First-principles data

- rhombohedral Ti<sub>3</sub>Ta<sub>3</sub>Pt<sub>2</sub> (R32, No. 155): r2SCAN meta-GGA magnitude of C<sub>Q</sub>(Ta) 1878 MHz, highest Ta NQR frequency 402 MHz
- monoclinic Y<sub>4</sub>SnBiSe<sub>2</sub> (P2/m, No. 10): r2SCAN+rVV10 stiffness coefficient c<sub>11</sub> 118 GPa, stiffness coefficient c<sub>12</sub> 37.3 GPa, stiffness coefficient c<sub>13</sub> 45.4 GPa, stiffness coefficient c<sub>22</sub> 117 GPa, stiffness coefficient c<sub>23</sub> 49.1 GPa, stiffness coefficient c<sub>33</sub> 109 GPa